[BEEF-vdW] BaSr3Sn2S8 (C2): energy of mixing from Sr2SnS4 and Ba2SnS4 in the Ama2 structure = 0.866 meV/atom